Computed values

compound  system  functional  remark  adsorption energy for molecular (undissociated) adsorption, negative if favorable [eV]
Ru (0001), bare  (1-ethyl-1,4-cyclohexadiene)(ethylbenzene)ruthenium adsorbed on a full inhibitor layer of 3-hexyne (bound by hexyne → C6H9* + ½ H2; 3.2 per nm²), simulation cell cross-section 1.57 nm²  rev-vdW-DF2//r2SCAN+rVV10  not checked against measurements  -0.67
α-cristobalite SiO2(101) with 4.9 OCH3 per nm²  aniline adsorbed, 1.63 nm² cell  HSE06-D3(BJ)//r2SCAN+rVV10  not checked against measurements  -0.65
bare W(110)  Mo(C6H6)2 adsorbed on a full inhibitor layer of acetic acid (bound by AcOH → C2H3O2* + ½ H2; 7.4 per nm²), less one molecule per cell,, 1.48 nm² cell  optB88-vdW//r2SCAN+rVV10  not checked against measurements; a structure isn't fully relaxed  -0.47
amorphous Si₃N₄ with surface densities of 4.3 NH₂ and 4.3 NH per nm²  Mo(CO)6 adsorbed on a full inhibitor layer of benzotriazole (bound by benzotriazole + NH2* → C6H4N3* + NH3; 3.4 per nm²), less one molecule per cell,, simulation cell cross-section 1.16 nm²  HSE06-D3(BJ)//r2SCAN+rVV10  not checked against measurements; one patch of a glass that a learned potential made; the slab has a lower form  -0.75